DFT results

- Pca2_1 ZrO2 (001) slab in vacuum (6 cation layers), polar axis along c, 1×2 supercell (53 Å²) with 2 OH⁻ adsorbed on the positive surface and 2 H⁺ on the negative surface, 2 La substituting for Zr and 1 oxygen vacancy, dopants in the outermost cation layer of the positive polar surface: PBEsol on r2SCAN+rVV10 geometries (remark: not checked against measurements; sensitive to the arrangement of H) doping-induced change in the vacuum level difference (positive polar surface minus negative polar surface) -0.32 eV
- sinoite (disilicon dinitride oxide), C–C complex (C_N–C_N), ground-state structure at each charge state q: r2SCAN meta-GGA (remark: not checked against measurements) relaxation volume ΔV_rel of the 0 charge state 9.5 Å^3
- amorphous SiO2 surface bearing 4.1 OH per square nanometer, etch step (*O)2SiF2 + ClF3(g) → (*O)SiF3 + *OClF2 (ClF3 breaking the Si-O back bond; once the site has reacted with 1 HF), Si site with initial bond lengths Si-F 1.57, 1.58 Å and Si-O 1.60, 1.61 Å, breaking the 1.61 Å bond, 1.45 nm² cell: transition-state theory on rev-vdW-DF2//r2SCAN+rVV10 (remark: r2SCAN+rVV10 missed its lab check on barriers; a higher saddle may lie on the way; a lower path may exist; one patch of a glass that a learned potential made; one site of one small amorphous model; the surface is metastable, as it has a lower form) common logarithm of the rate in s⁻¹ per empty site for crossing the barrier from the gas at 1 Torr and 25 °C 0.2, common logarithm of the rate in s⁻¹ per empty site for crossing the barrier from the gas at 1 Torr and 250 °C 0.2, common logarithm of the rate in s⁻¹ per empty site for crossing the barrier from the gas at 1 Torr and 600 °C 0.4, log10 of the rate constant in s⁻¹ for reaction from the adsorbed state at 25 °C 1.1, log10 of the rate constant in s⁻¹ for reaction from the adsorbed state at 250 °C 5.7, log10 of the rate constant in s⁻¹ for reaction from the adsorbed state at 600 °C 8.1
- wurtzite GaN in P63mc, Cd on Ga's site next to P on N's site, charge 0, spin 1/2, about Cs symmetry, nucleus: N with 3 Ga at 1.90 to 1.92 Å and 1 Cd at 2.13 Å, 3.46 Å from the atom with the most spin, mean of 3 alike: DD-PBE0 on HSE06 geometries isotropic hyperfine parameter A_iso of ¹⁴N 4.12 MHz, axial part b of the ¹⁴N hyperfine interaction (A∥ = a_iso + 2b) 3.83 MHz, ¹⁴N nuclear quadrupole coupling constant -0.58 MHz, spin-up minus spin-down electron count in the atom's Voronoi cell 0.070 electrons
- 4H-silicon carbide in P6_3mc, P–C complex (P_Si–C_Si), Si(k) and Si(k) sites, total magnetization 0 μ_B (q = +1) and 1 μ_B (q = 0): r2SCAN + one-dimensional multiphonon theory with HSE06 coupling (remark: one charge is never the lowest (negative U); such values missed their lab check badly, and real capture can be far faster) direct non-radiative multiphonon capture cross-section for holes at room temperature, defect initially in charge state 0 3.8e-23 cm²
- Pca2_1 HfO2 (001) slab in vacuum (2 cation layers), polar axis [001], adsorbed species: OH⁻ (positive face) and H⁺ (negative face), 1 each per 26 Å²: r2SCAN on r2SCAN+rVV10 geometries (remark: not checked against measurements; it may have no barrier to the lower form; only metastable) specific surface energy (mean of both faces, relative to the crystal and free H2O at 0 K) 1.24 J m-2, excess energy over the bulk monoclinic (P21/c) polymorph and free H2O molecules at 0 K 1076.2 meV per cation
- silicon, Si–Bi complex (Si_i–Bi_Si), overall spin moment 0 μB when the defect charge is +1, 1 μB when it is 0, metastable arrangement when it is +1: HSE06 hybrid DFT (remark: it has rearranged away from the named sites; such values missed their lab check) PL band width W(0 K) for electron capture by the +1 state 0.05 eV, emission linewidth at 0 K for hole capture by the 0 charge state 0.05 eV
- amorphous indium gallium zinc oxide with an atomic ratio of In:Ga:Zn = 4:1:1, O atom (bonded to 3 In and 1 Zn; 3.31 Å from the defect) at an O vacancy (charge +2; the missing O was bonded to 2 In and 1 Ga; nearest metals In at 2.5 Å, Ga at 2.6 Å, In at 2.6 Å, In at 3.2 Å and In at 3.5 Å): HSE06 on r2SCAN geometries (remark: such values missed their lab check; a learned potential made the glass; the sign means little, as η is near 1) C_Q (e²qQ/h) of ¹⁷O 3.45 MHz
- nitrogen-substituted ZrO2 in the antipolar orthorhombic Pbca structure (3.12% of anion sites substituted, compensating vacancies on 1.56% of oxygen sites), epitaxially constrained to the polar phase's -2% biaxially strained (111) plane, in its own most stable orientation, Zr32O61N2 cell: HSE06 on r2SCAN+rVV10 geometries (remark: not checked against measurements) highest occupied state relative to that of the polar Pca2_1 film (anion alignment) 0.07 eV, conduction-band-minimum shift from the polar Pca21 film's value, anion-aligned -0.20 eV
- NiAl(110) with 4.3 Br per nm² on its terrace, etch step *NiBr + *Br → NiBr2(g) (the Ni is an adatom, and takes Br from the terrace), A = 0.92 nm² per surface cell: r2SCAN+rVV10 (remark: not checked against measurements; a structure isn't fully relaxed) reaction barrier 0.16 eV, backward barrier from the adsorbed product state 0.09 eV
- amorphous In-Zn oxide (In:Zn = 5:1), O atom (bonded to 1 In and 3 Zn at 1.90 to 2.28 Å), defect-free, quenched sample 3: r2SCAN with semicore states (remark: such values missed their lab check; a learned potential made the glass) C_Q (e²qQ/h) of ¹⁷O 2.02 MHz
- pristine β-Si3N4(0001), Si atom (bonded to 2 H and 2 N, and to N of the surface) of intact adsorbed SiH2(NEt2)2, adsorbed at a surface density of 0.67 × 10¹⁴ per cm²: r2SCAN on r2SCAN+rVV10 geometries (remark: the surface is metastable, as it has a lower form; partly dissociated, with a bond stretched by over 18%; at best metastable, as a reacted form is lower) Bader charge on Si in the ground state 2.83 e, Bader charge on Si in the core-hole state, including the charge of the hole 2.28 e, screening electrons gained by the adsorbate with the core hole (Bader count, which overstates charge transfer) 0.38
- the gas-phase abstraction SiCl(CH3)3 + GeH3 → Si(CH3)3 + GeH3Cl: ωB97X-D3(BJ) ΔS‡(298 K, 1 bar) relative to separated reactants on the doublet surface -143.1 J/(mol K), zero-point energy correction to the activation enthalpy from separated reactants (doublet pathway) 7.2 kJ mol⁻¹
- InGaZnO4 quenched into the amorphous state at 270 K ps⁻¹, O atom (neighbours Ga at 1.80 Å (which has 4 O), Ga at 1.91 Å (5 O), In at 2.18 Å (5 O); 1.93 Å from the defect) at an O vacancy (charge +2; the missing O was bonded to 1 In, 2 Ga and 1 Zn; nearest metals Ga at 2.1 Å, In at 2.2 Å, Ga at 2.3 Å, Zn at 2.4 Å and Ga at 3.6 Å): r2SCAN with a full core hole (remark: such values missed their lab check; a learned potential made the glass) O K-edge XAS onset shift vs. the same atom in the defect-free structure 0.10 eV, O K-edge absorption centroid shift relative to the same atom without the defect -0.90 eV
- wurtzite GaN with 25% Sr and 25% Si on the cation sublattice, relaxed lattice parameters and positions (zero stress), one Ga24Sr12Si12N48 SQS, no configurational averaging: HSE06 hybrid DFT (remark: not checked against measurements) cell length a 3.348 Å, c lattice parameter 5.278 Å
- H at an interstitial site in amorphous In-Sn oxide (In:Sn = 9:1 at. ratio), E_F at CBM, ½H2 as reference state, 153-atom structure no. 3: r2SCAN meta-GGA (remark: a learned potential made the glass; not checked against measurements) E_form (q = +1, most stable site) -1.64 eV, defect formation energy at the lowest-energy site (q = -1, only the hydride counted for q = -1) 1.31 eV
- C on Si's site with added H near the interface of SiO2 on the polar faces of 4H-SiC, 3.8 Å into the 4H-SiC from interface 2, the C face, (000-1), of 4H-SiC against SiO2: r2SCAN meta-GGA (remark: one site in one model; the passivant doesn't stay bonded at the defect; not checked against measurements) H trapping energy relative to the H interstitial 7.0 Å into 4H-SiC (positive = bound), E_F = E_V of 4H-SiC 1.72 eV, H trapping energy relative to the H interstitial 7.0 Å into 4H-SiC (positive = bound), E_F at the gap center of 4H-SiC 1.98 eV
- Ni at the Σ7 symmetric tilt GB with (321) boundary plane and [-111] rotation axis in fcc Rh, solute at the most compressed Rh site of the GB, 1 atom per 0.81 nm²: r2SCAN meta-GGA (remark: this method missed its lab check) solute segregation energy, referenced to a substitutional site in bulk Rh (negative values favour segregation) -0.06 eV
- clean GaAs(110) surface, intact adsorbed MoF6, adsorbed at a surface density of 0.74 × 10¹⁴ per cm²: r2SCAN on r2SCAN+rVV10 geometries ΔVL on adsorption with respect to the adsorbate-free substrate 0.48 eV
- GeSe2 in the amorphous state, reaction Se-Se + CH3OH → Se-OCH3 + H-Se of one molecule with one Se-Se bond, at one 2.38 Å bond picked for a low transition state, with the attacked Se bonded to 1 Ge and 1 Se, and the leaving Se to 1 Ge and 1 Se at an angle of 96° to the bond: r2SCAN+rVV10 (remark: this method missed its lab check on reaction energies; a learned potential made the glass; counted from a lower form of the glass) energy of the product minus that of the free molecule plus the empty glass 0.91 eV
- Ge dangling-bond defect of the Ge_2O≡Ge type near the interface of SiO2 on Ge(001), 0.6 Å into the Ge from interface 1, total charge 0, reaction: Ge• + HCl → Ge-Cl + H: HSE06 hybrid DFT (remark: one path at one site in one model; a route with other bond changes is lower; the released atom ends up bonded, not free; an end point may not be fully relaxed; may include a change elsewhere in the stack; more than one step, with one saddle converged; not checked against measurements) E_TS relative to neutral DB + HCl(g) 2.04 eV
- amorphous indium gallium zinc oxide with an atomic ratio of In:Ga:Zn = 1:2:1, O atom (bonded to 2 Ga and 1 Zn; 2.88 Å from the defect) at an O vacancy (charge 0; the missing O was bonded to 1 In and 2 Ga; nearest metals Ga at 1.6 Å, Ga at 1.6 Å, In at 2.9 Å, Ga at 3.1 Å and Zn at 3.1 Å): r2SCAN meta-GGA (remark: not checked against measurements; a learned potential made the glass; with the core hole its sign may differ) initial-state ΔBE(O 1s) vs. the O mean in the defect-free film -0.22 eV, initial-state contribution to the O 1s binding energy shift, referenced to the same atom with no defect present -0.18 eV
- inward F diffusion step at the NiSi(111) surface terminated by Ni and Si, b < a < c, 1.3×10¹⁴ F atoms/cm², inward from the best on-surface site to the best site in the top 2.15 Å: rev-vdW-DF2 (remark: not checked against measurements; a whole plane shifted sideways, so it may depend on the slab's size; the saddle leads to a state with a displaced host atom) overall barrier height excluding zero-point energy 3.66 eV, change in the energy barrier on including zero-point energy -0.03 eV
- gas-phase dissociative ionization e⁻ + SiEt(NMe2)3 → SiEt(NMe2)2 + NMe2⁺ (rearranged) + 2 e⁻: B2GP-PLYP-D3(BJ)//ωB97X-D3(BJ) (remark: not checked against measurements) minimum energy thermochemically required for the reaction at 0 K 9.87 eV